DFT results

crystal  space group  case  functional  remark  enthalpy relative to the trigonal prismatic (2H) structure [meV/atom]
niobium disulfide (NbS₂)  P3̄m1, #164  8 GPa  PET-OMat-S (machine-learned potential)  doubtful: it includes the strain energy of another functional's geometry  8.04
3R-MoTe2  R3m  at 1 GPa  PET-MAD-S 1.6 (machine-learned potential)  doubtful: it includes the strain energy of another functional's geometry  -0.220
1T-tungsten disulfide  P3̄m1, #164  1 GPa  PBEsol  doubtful: it includes the strain energy of another functional's geometry  297.4